Relaxed structures from a DFT study of WF6 adsorbed on β-Si3N4(10-10) with 4.5 NH2 and 4.5 NH per nm²

They can include metastable forms and reference structures, such as a clean host or a free molecule. Learned potentials proposed many of the starting structures, and made any amorphous part.

A slab (F6H30N54Si36W), relaxed in r2SCAN+rVV10 with the first 48 atoms held:
127
Lattice="11.5584 0 0 -1.5723 11.451 0 0 0 30" pbc="T T F"
H 10.957 0.417 5
H 8.768 2.325 5
H 6.58 4.234 5
H 4.391 6.143 5
H 2.203 8.051 5
H 0.014 9.96 5
H 4.838 0.961 6.159
H 2.649 2.869 6.159
H 0.461 4.778 6.159
H 9.831 6.686 6.159
H 7.642 8.595 6.159
H 5.454 10.504 6.159
Si 10.872 0.317 6.477
Si 8.683 2.225 6.477
Si 6.495 4.134 6.477
Si 4.306 6.042 6.477
Si 2.118 7.951 6.477
Si -0.071 9.859 6.477
N 5.232 0.477 6.955
N 9.247 0.663 6.975
N 3.044 2.386 6.955
N 7.058 2.571 6.975
N 0.855 4.294 6.955
N 4.87 4.48 6.975
N 10.225 6.203 6.955
N 2.681 6.388 6.975
N 8.037 8.111 6.955
N 0.493 8.297 6.975
N 5.848 10.02 6.955
N 9.863 10.205 6.975
N 0.355 1.511 7.179
N 9.725 3.42 7.179
N 7.536 5.328 7.179
N 5.348 7.237 7.179
N 3.159 9.145 7.179
N 0.971 11.054 7.179
Si 1.998 1.187 7.629
Si -0.191 3.095 7.629
Si 9.18 5.003 7.629
Si 6.991 6.912 7.629
Si 4.803 8.82 7.629
Si 2.614 10.729 7.629
Si 6.138 1.516 7.997
Si 3.95 3.425 7.997
Si 1.761 5.333 7.997
Si -0.427 7.242 7.997
Si 8.943 9.15 7.997
Si 6.754 11.059 7.997
N 7.253 0.602 8.945
N 5.062 2.508 8.944
N 2.874 4.416 8.944
N 0.684 6.324 8.943
N 10.053 8.232 8.943
N 7.866 10.142 8.945
N 2.128 1.267 9.358
N -0.06 3.178 9.357
N 9.308 5.088 9.357
N 7.118 6.994 9.358
N 4.928 8.9 9.358
N 2.742 10.81 9.359
Si 3.242 0.343 10.312
Si 1.055 2.253 10.308
Si 10.425 4.165 10.307
Si 8.235 6.072 10.309
Si 6.044 7.977 10.31
Si 3.855 9.886 10.311
Si 7.371 0.725 10.673
Si 5.181 2.634 10.671
Si 2.994 4.543 10.671
Si 0.806 6.453 10.669
Si 10.175 8.361 10.668
Si 7.988 10.271 10.672
N 6.815 2.3 11.143
N 4.627 4.21 11.145
N 2.439 6.118 11.142
N 0.251 8.029 11.136
N 9.621 9.936 11.141
N 9.006 0.394 11.154
N 4.146 1.417 11.303
N 1.955 3.328 11.306
N -0.233 5.238 11.306
N 9.136 7.147 11.305
N 6.945 9.057 11.303
N 4.765 10.956 11.308
N 0.161 1.21 11.363
N 9.528 3.121 11.36
N 7.341 5.03 11.367
N 5.153 6.939 11.373
N 2.964 8.845 11.374
N 0.777 10.754 11.374
Si 10.094 1.552 11.845
Si 7.9 3.455 11.837
Si 5.711 5.363 11.847
Si 3.521 7.27 11.849
Si -0.854 11.087 11.845
Si 1.333 9.176 11.851
H 2.328 2.877 12.133
H 0.14 4.787 12.131
H 9.501 6.703 12.137
H 5.192 10.465 12.084
H 4.497 0.988 12.15
H 7.288 8.629 12.154
N 7.849 3.198 13.548
N 10.077 1.339 13.561
N 5.664 5.101 13.556
N 3.466 6.996 13.554
N 1.265 8.896 13.551
N -0.915 10.825 13.552
H 6.934 3.43 13.925
H 4.755 5.343 13.942
H 2.546 7.208 13.931
H 0.355 9.123 13.938
H 9.737 11.063 13.943
H 9.199 1.636 13.972
H 10.835 1.814 14.038
H 8.541 3.727 14.067
H 6.37 5.614 14.072
H 4.142 7.538 14.08
H 1.978 9.367 14.093
F 6.191 10.863 14.119
H -0.201 11.314 14.079
F 5.691 1.004 14.227
F 3.902 9.96 14.946
W 5.003 11.376 15.428
F 7.682 1.303 15.931
F 5.845 10.253 16.622
F 5.356 0.402 16.725
